Computed values

Calculations on Eu(H₂PO₄)₂ in P1, #1 with r²SCAN+rVV10 yield a VB1–VB2 splitting in the spin channel of the VBM of 0.00 eV.
With r²SCAN+U, we obtain for perovskite NaCoF₃ a VB1–VB2 splitting in the spin channel of the VBM of 0.00 eV.
With DFT (r2SCAN), we obtain for BeCr2S4 in Fd-3m a VB1–VB2 splitting in the spin channel of the VBM of 0.00 eV.
With r²SCAN+U, we obtain for BaCoO3 in Cmcm a VB1–VB2 splitting in the spin channel of the VBM of 0.28 eV.
With r²SCAN+rVV10, we obtain for CsEuTaS4 in P21/m a VB1–VB2 splitting in the spin channel of the VBM of 0.00 eV and an absolute VBM↑–VBM↓ separation of 2.19 eV.
Calculations on Fr2KV3F12 in R-3 with r²SCAN+U yield a VB1–VB2 splitting in the spin channel of the VBM of 0.00 eV.
With r²SCAN+U, we obtain for Ba₄SrMo₃O₁₂ in Immm, #71 a VB1–VB2 splitting in the spin channel of the VBM of 0.60 eV.
With r²SCAN+U, we obtain for Tl₃NiMn₂F₉ in P3̄m1, #164 a VB1–VB2 splitting in the spin channel of the VBM of 0.00 eV.
Calculations on T′-samarium cuprate in I4/mmm, #139 with DFT (r2SCAN) yield a VB1–VB2 splitting in the spin channel of the VBM of 0.48 eV.
Calculations on CsAgMnBr4 in P21/m with r²SCAN+U+rVV10 yield a VB1–VB2 splitting in the spin channel of the VBM of 0.25 eV.
With r²SCAN+rVV10, we obtain for TlBeCrTe₃ in P2₁/m, #11 a VB1–VB2 splitting in the spin channel of the VBM of 0.01 eV.
Calculations on LiFeBr4 in I-4 with r²SCAN+U+rVV10 yield a VB1–VB2 splitting in the spin channel of the VBM of 0.04 eV.